Calculated properties

| Compound | Symmetry | System | Theory | Remark | Formation enthalpy [eV] |
|---|---|---|---|---|---|
| Al3Mg | Cmmm, no. 65 | neutral Al vacancy (V_{Al}) (next to 8 Al and 4 Mg), 32-atom simulation cell, Al-rich chemical potentials | DFT-PBEsol | - | 1.03 |
| TiMoPd2Si4 | P4/mmm | neutral H interstitial, 32-atom cell, from the pure elements | DFT-PBEsol | - | 0.60 |
| rutile titania | - | neutral Ti vacancy (V_{Ti}), biaxially strained by -1% in the (001) plane, supercell of 48 atoms, oxygen-rich | DFT-r2SCAN | doubtful: it includes the strain energy of another functional's geometry | 6.32 |
| ordered Mo0.5W0.5Te2 | P-1, no. 2 | neutral Mo vacancy (V_{Mo}), relative to the pure elements, supercell of 24 atoms | PET-OMat-S (machine-learned potential) | doubtful: it includes the strain energy of another functional's geometry | 2.87 |
| Pd2Mn | Pnma, no. 62 | neutral Pd vacancy (V_{Pd}) (site 2 of 2), 24-atom simulation cell, Mn-rich chemical potentials | DFT-r2SCAN | - | 0.97 |
| Al6GaAs7 | Cm, no. 8 | neutral As vacancy (V_{As}) (site 6 of 7), relative to the pure elements, supercell of 42 atoms | PBE+D3 | doubtful: it includes the strain energy of another functional's geometry | 4.13 |
| wurtzite aluminium nitride | - | neutral interstitial O atom (O_{i}), 36-atom simulation cell, N-rich chemical potentials | DFT (LDA) | doubtful: it includes the strain energy of another functional's geometry | 0.45 |
| Al2Ba3Si2 | Immm, no. 71 | neutral Si vacancy (V_{Si}), relative to the pure elements, supercell of 35 atoms | DFT-PBE | doubtful: it includes the strain energy of another functional's geometry | 1.97 |
| ZrSSe | - | neutral S vacancy (V_{S}) in a sheet, relative to the pure elements, supercell of 36 atoms | PET-OMat-S (machine-learned potential) | - | 2.38 |
| AlGa2P3 | P-1, no. 2 | neutral Al self-interstitial (Al_{i}), relative to the pure elements, supercell of 24 atoms | DFT-PBEsol | doubtful: it includes the strain energy of another functional's geometry | 1.57 |
| NbGe2 | P3212 | neutral Nb-on-Ge antisite, 27-atom cell, Nb-rich | DFT-PBEsol | - | 0.86 |
| ordered TaAs0.5P0.5 | Imm2, no. 44 | neutral As-on-Ta antisite (As_{Ta}) (next to 2 As and 4 P), relative to the pure elements, supercell of 36 atoms | DFT-PBE | - | 3.70 |
| NbHfO4 | P-4m2, no. 115 | neutral interstitial Li atom (Li_{i}), relative to the pure elements, supercell of 24 atoms | DFT (LDA) | doubtful: it includes the strain energy of another functional's geometry | 0.30 |
| WTaAs4 | Cm, no. 8 | neutral As-on-W antisite (As_{W}), relative to the pure elements, supercell of 36 atoms | MACE-MPA-0 (machine-learned potential) | - | 2.02 |
| Al4Sr | I4/mmm, no. 139 | neutral interstitial N atom (N_{i}), 25-atom simulation cell, Sr-rich chemical potentials | MACE-MPA-0 (machine-learned potential) | - | -1.14 |
| NaO (disodium peroxide) | P-62m, no. 189 | neutral Na vacancy (V_{Na}) (site 1 of 2), 36-atom simulation cell, Na-rich chemical potentials | RPBE | doubtful: it includes the strain energy of another functional's geometry | 2.12 |